First-principles data

With DFT (PBEsol), we obtain for HgZn4TeS4 in P1 a highest zone-centre vibration of the computed cell of 317.7 cm⁻¹, an energy of mixing from HgZn4S5 and HgZn4Te5 in the I-4 structure of 22.11 meV/atom and a hole mass (harmonic mean over directions) of 0.288 m_e. Calculations on Cu2CdSnSSe3 in Cm with r2SCAN+rVV10 yield an energy of formation of -0.47 eV per atom. Calculations on NaY$_2$AgSe$_4$ in P2/m (-1% uniaxial strain along [010]) with HSE06 hybrid DFT yield a computed band gap of 2.46 eV. With LDA (VWN), we obtain for CsMgTlF$_4$ in I4mm a computed smallest direct gap of 4.262 eV.